- half-Heusler BiNiMg, at p = 2 GPa: DFT (PBEsol) volume per atom 19.1 Å^3/atom